Simulation summary

[PBEsol+D3] rhombohedral ordered Cd0.6Hg0.2Zn0.2S (space group R3m, No. 160): computed E_gap = 0.7 eV
[r²SCAN+rVV10] 1T-zirconium(IV) telluride, potassium atom occupying a zirconium lattice site (KZr), 1 in 9: lattice parameter a = 4.057 angstrom, c lattice constant = 6.656 angstrom, ⟨d_NN⟩ (dopant site, 6-fold coordination) = 3.202 angstrom, volumetric strain based on volume per atom = 2.394 %